DFT results

With PET-OMat-S (machine-learned potential), we obtain for neutral Va<sub>Sn</sub> in SnZn<sub>2</sub>Sc<sub>2</sub> (P4/mbm) (30-atom cell, from the pure elements) a formation enthalpy of 2.3 eV.